Computed values

compound; theory; remark; energy of adsorption (negative = exothermic) [eV]; energy of formation from Al(s), CH4(g), HCl(g) and H2(g) [eV]
Al(CH3CH(CH2)CH3)2Cl* on RhAl(110) with mixed Al/Rh termination; rev-vdW-DF2; "this method missed its lab check; an adsorbate has partly split"; -2.11; 1.90